An O atom (bonded to 1 In, 1 Ga and 1 Zn at 1.84 to 2.07 Å) in non-crystalline InGaZnO₄ formed by cooling at 270 kelvin per picosecond (quenched, defect-free, sample ID 2) was studied in HSE06 on r²SCAN geometries (remark: such values missed their lab check; a learned potential made the glass), where its ¹⁷O quadrupolar coupling constant C_Q equals 3.29 MHz.